Calculated properties

amorphous SiO2 with 4.1 Si-CH3 per nm², surface C atom (bonded to 3 H, and to N of the adsorbate; 2.4 Å above the adsorbate-free surface's top heavy atom) beside reacted NF3 (split into CH3F2N (with CH3 from the slab, with no bond to the surface) and F (on Si)), coverage 0.69 per nm²
functional: r²SCAN+rVV10
remark: one small patch, and a learned potential made the glass; other products may be lower
C-H bond distance: 1.09 Å
length of the C-N bond to the adsorbed species: 1.46 Å

distorted, bare (100) slab of cubic TaN, C atom (in C5H7O; bonded to 3 H and C; one of 2 alike) of reacted acetylacetone (enol) (split into C5H7O (on Ta) and OH (on Ta)), adsorbed at a surface density of 0.65 × 10¹⁴ per cm²
functional: r²SCAN+rVV10
remark: the thin slab distorts; the surface is metastable, as it has a lower form; other products may be lower
C-H bond distance: 1.10 Å
C-C bond distance: 1.51 Å
z − z(top heavy atom of the adsorbate-free surface): 2.2 Å

bare W(110), C atom (bonded to H, 2 C and Ru; one of 3 alike) of intact adsorbed (2,4-dimethylpentadienyl)(ethylcyclopentadienyl)ruthenium, coverage 0.88 per nm²
functional: r²SCAN+rVV10
remark: partly dissociated, with a bond stretched by over 18%
C-H bond distance: 1.08 Å
min. C-C bond distance: 1.42 Å
C-C bond length (max): 1.44 Å
C-Ru bond distance: 2.11 Å
z − z(top heavy atom of the adsorbate-free surface): 3.7 Å

amorphous InGaZnO4 bearing 6.9 OH groups per square nanometer, C atom (in CH4AlO; bonded to 3 H and Al) of the adsorbed product of the step O-AlMe2* + H2O → O-AlMe(OH)* + CH4 (earlier: AlMe3 monomer binds at O-H and loses Me as CH4), adsorbed at a surface density of 0.86 × 10¹⁴ per cm²
functional: r²SCAN+rVV10
remark: one small patch, and a learned potential made the glass; the surface is metastable, as it has a lower form; the product may have lower forms
C-H bond distance: 1.09 Å
C-Al bond distance: 1.95 Å
z − z(top heavy atom of the adsorbate-free surface): 1.9 Å

bare monoclinic HfO2(001), C atom (in C2H5S; bonded to 2 H, C and S) of reacted EtSH (split into C2H5S (on Hf) and H (on O)), coverage 0.95 per nm²
functional: r²SCAN+rVV10
remark: the surface is metastable, as it has a lower form; other products may be lower
C-H bond distance: 1.09 Å
C-C bond distance: 1.52 Å
C-S bond distance: 1.83 Å
z − z(top heavy atom of the adsorbate-free surface): 2.1 Å

beta-Ga2O3, C substitutional on O complexed with H at an interstitial site, -1 charge state, 3-fold coordinated O site, Cs symmetry
functional: PBEsol at r²SCAN's lattice
C-H bond distance at the defect site: 1.096 Å

ZrO2(-111) (monoclinic, hydroxylated, bridging OH at 4.5 nm⁻²), C atom (in C6H6N; bonded to H and 2 C; one of 4 alike) of the adsorbed product of the step OH* + aniline → NHPh* + H2O, adsorbed at a surface density of 0.75 × 10¹⁴ per cm²
functional: r²SCAN+rVV10
remark: the product may have lower forms
C-H bond distance: 1.09 Å
min. C-C bond distance: 1.39 Å
C-C bond length (max): 1.41 Å
z − z(top heavy atom of the adsorbate-free surface): 2.0 Å

clean (110)-oriented GaAs surface, C atom (in CH3; bonded to 3 H, and to Ga of the surface) of reacted InMe3 (split into C2H6In (on As) and CH3 (on Ga)), adsorbed at a surface density of 0.74 × 10¹⁴ per cm²
functional: r²SCAN+rVV10
remark: other products may be lower
C-H bond distance: 1.09 Å
distance from adsorbate C to the bonded surface Ga atom: 1.97 Å
z − z(top heavy atom of the adsorbate-free surface): 1.5 Å

Si(111) slab with every first-layer Si singly terminated by H, C atom (in C9H24HfN3; bonded to 3 H and N; one of 3 alike) of the adsorbed product of the step Si-H* + Hf(NEtMe)4 → Si-Hf(NEtMe)3* + HNEtMe, adsorbed at a surface density of 0.87 × 10¹⁴ per cm²
functional: r²SCAN+rVV10
remark: the product may have lower forms
C-H bond distance: 1.10 Å
C-N bond distance: 1.45 Å
z − z(top heavy atom of the adsorbate-free surface): 3.6 Å

gaseous triethylarsine (AsEt3), C atom (bonded to 3 H and C; one of 3 alike), isolated-molecule calculation
functional: r²SCAN+rVV10
C-H bond distance: 1.09 Å
C-C bond distance: 1.52 Å

4H-SiC (P63mc), interstitial C next to interstitial H, 4H polytype, charge -1, C1 symmetry
functional: PBEsol at r²SCAN's lattice
remark: further local modes may be missing
C-H bond distance at the defect site: 1.108 Å

clean (0001) surface of ruthenium, C atom (bonded to H and 2 C, and to Ru of the surface; one of 4 alike) of intact adsorbed benzotriazole, adsorbed at a surface density of 0.99 × 10¹⁴ per cm²
functional: r²SCAN+rVV10
C-H bond distance: 1.09 Å
min. C-C bond distance: 1.44 Å
C-C bond length (max): 1.47 Å
distance from adsorbate C to the bonded surface Ru atom: 2.20 Å
z − z(top heavy atom of the adsorbate-free surface): 2.1 Å